DFT results

fully strained Si0.5Ge0.5 on Si(001), Ge atom (bonded to 2 Si at 2.41 Å and 1 Ge at 2.58 Å; 2.1 Å from the defect's centre; 0.6 Å into the Si0.5Ge0.5 from the interface) at a Ge vacancy (charge 0; 2.1 Å into the Si0.5Ge0.5 from the interface) in a stack by r2SCAN ΔSCF on HSE06 geometries (remark: atoms' shifts narrowly missed their lab check; one small model of the interface) => core-level Ge 2p binding-energy shift (relative to the same atom without the defect) -0.25 eV